amorphous SiO2 surface bearing 4.1 OH groups per nm², reaction O-[C5H13O2Si]* + HfCp2Me2 → O-Hf(C5H5)2Me* + [C5H13O2Si]Me (HfCp2Me2 = bis(cyclopentadienyl)dimethylhafnium) at a full inhibitor layer of trimethoxy(propyl)silane (bound by Si(nPr)(OMe)3 + H* → SiC5H13O2* + CH4O; 2.8 per nm²), A = 1.45 nm², P = 10 Pa; transition-state theory on HSE06-D3(BJ)//r2SCAN+rVV10 (remark: not checked against measurements; from a constrained structure, not a true saddle; one patch of a glass that a learned potential made; the final products' energy is unknown; the slab has a lower form; with estimated vibrations); log10 of the site-normalized net reaction rate in s⁻¹ at 150 °C, with competing channels neglected -36.1; log10 of the site-normalized net reaction rate in s⁻¹ at 250 °C, with competing channels neglected -29.6; log10 of the site-normalized net reaction rate in s⁻¹ at 350 °C, with competing channels neglected -25.1